Calculated properties

Task: estimate the ωB97M-V//ωB97X-D3(BJ) result for gaseous Zr(NMe2)(OH) (name: (dimethylamido)(hydroxo)zirconium) (remark: a ground state's spin is unsure; spin-contaminated).
Answer: multiplicity of the most stable spin state 1

Q: What does r2SCAN ΔSCF give for an In atom (with a share of the trapped electrons; neighbours O at 2.32, 2.33, 2.38, 2.43 and 2.61 Å; nearest metal In at 3.11 Å; 3.54 Å from the defect) at interstitial H (charge -1; as a hydroxyl; nearest metals Ga at 2.5 Å, In at 2.6 Å, Ga at 2.7 Å, In at 2.7 Å and In at 3.5 Å) in amorphous In-Ga mixed oxide with a molar In-to-Ga ratio of 1:2 (remark: not checked against measurements; a learned potential made the glass; metals trap two of the electrons, and in HSE06 such forms are almost never as stable as charge +1; includes a lasting rearrangement of the glass; without the cell's charged background, about 0.2 eV higher per unit of positive charge)?
A: The In 3d XPS binding energy shift vs. the mean over In atoms in the defect-free film is -0.32 eV.

Q: What does RPBE//rev-vdW-DF2 give for HF adsorbed on Si-terminated MnP-type RhSi(011) (axes b < a < c) (remark: the same calculation in rev-vdW-DF2 missed its lab check)?
A: The ΔE_ads (negative for stable adsorption) is -0.12 eV.

Task: estimate the rev-vdW-DF2 result for CHCHCHCO* + O* -> CCHCHCO* + OH* on Rh (111) (remark: not checked against measurements).
Answer: reaction energy with each species adsorbed separately -0.01 eV